First-principles data

gaseous Zr(NMe2)(OH)2, name: (dimethylamido)dihydroxozirconium / ωB97M-V//ωB97X-D3(BJ) (remark: not checked against measurements) / vertical ionization energy 5.96 eV / adiabatic ionization energy 5.85 eV / vertical electron affinity 0.05 eV
gaseous GaMe2(dmae), name: (2-dimethylaminoethoxo)dimethylgallium / r2SCAN-D4//ωB97X-D3(BJ) (remark: not checked against measurements) / vertical ionization energy 7.81 eV / adiabatic ionization energy 7.64 eV
gaseous RhF(NH2), name: amidofluororhodium / PBE0-D3(BJ)//ωB97X-D3(BJ) (remark: not checked against measurements; a ground state's spin is unsure) / vertical ionization energy 9.23 eV / adiabatic ionization energy 9.04 eV / vertical electron affinity 1.76 eV / adiabatic electron affinity 1.85 eV
gaseous GaMeEt, name: ethyl(methyl)gallium / r2SCAN-D4//ωB97X-D3(BJ) (remark: not checked against measurements) / vertical ionization energy 6.96 eV / adiabatic ionization energy 5.93 eV / vertical electron affinity 0.52 eV / adiabatic electron affinity 0.92 eV / anion vertical detachment energy 1.17 eV
gaseous SiH3(OH), name: silanol / r2SCAN-D4//ωB97X-D3(BJ) (remark: not checked against measurements) / vertical ionization energy 11.07 eV / adiabatic ionization energy 10.59 eV
gaseous BeI, name: beryllium monoiodide / r2SCAN-D4//ωB97X-D3(BJ) (remark: not checked against measurements) / vertical ionization energy 8.42 eV / adiabatic ionization energy 8.36 eV / vertical electron affinity 0.93 eV / adiabatic electron affinity 1.18 eV / anion vertical detachment energy 1.44 eV
gaseous La(SH)3, name: tris(sulfanyl)lanthanum / r2SCAN-D4//ωB97X-D3(BJ) (remark: not checked against measurements) / vertical ionization energy 8.67 eV / adiabatic ionization energy 8.16 eV / vertical electron affinity 1.15 eV / adiabatic electron affinity 1.34 eV / anion vertical detachment energy 1.66 eV
gaseous RhCp(CO)2, name: dicarbonyl(cyclopentadienyl)rhodium / r2SCAN-D4//ωB97X-D3(BJ) (remark: not checked against measurements) / vertical ionization energy 7.61 eV / adiabatic ionization energy 7.46 eV / adiabatic electron affinity 0.77 eV / anion vertical detachment energy 1.44 eV
gaseous AlF3, name: aluminium trifluoride / r2SCAN-D4//ωB97X-D3(BJ) (remark: this method's mean absolute error is over its lab check's limit) / vertical ionization energy 13.86 eV
gaseous c-C4H2F4, name: 3,3,4,4-tetrafluorocyclobutene / B2GP-PLYP-D3(BJ)//ωB97X-D3(BJ) / vertical ionization energy 11.91 eV / adiabatic electron affinity 0.01 eV
gaseous Mo(EtCp)(CO)2, name: dicarbonyl(ethylcyclopentadienyl)molybdenum / B2GP-PLYP-D3(BJ)//ωB97X-D3(BJ) / vertical ionization energy 7.09 eV
gaseous WF5Cl, name: chloropentafluorotungsten / PBE0-D3(BJ)//ωB97X-D3(BJ) (remark: not checked against measurements) / vertical ionization energy 12.83 eV / adiabatic ionization energy 11.61 eV / vertical electron affinity 2.96 eV / adiabatic electron affinity 3.31 eV / anion vertical detachment energy 3.77 eV